DFT results

Task: estimate the r2SCAN+D4 result for a substitutional silicon impurity at the carbon site (site 2 of 2) in LiC2O2 (C2/m) (sublattice concentration 1/20) (remark: doubtful: the cell isn't fully relaxed).
Answer: substitution energy E_sub -0.2 eV

Q: What does HSE12s+SOC give for a (10-11)-oriented surface of Na3Bi (sodium bismuthide) (P-3c1) (10.3-Å-thick slab) (remark: doubtful: it includes the strain energy of another functional's geometry)?
A: The surface formation energy is 0.4 J m-2.

Task: estimate the LAK result for Ca4Cu3AgTe4F4 (I-42m) (remark: doubtful: it includes the strain energy of another functional's geometry).
Answer: formation energy from the elements -2.0 eV atom⁻¹

Task: estimate the MS1 result for the (001) surface of Ca3FeN3 (Cmcm) (12.4 Å film).
Answer: E_vac − E_CBM 2.7 eV